Computed values

At the r²SCAN level, InNp2Pt2 (space group #127) shows a largest atomic moment of 3.50 μB, a magnetisation of 0.00 T, a size of the spin polarisation at Fermi level of 0.0 % and a lead of parallel spins over the best other order of -26 meV per magnetic atom.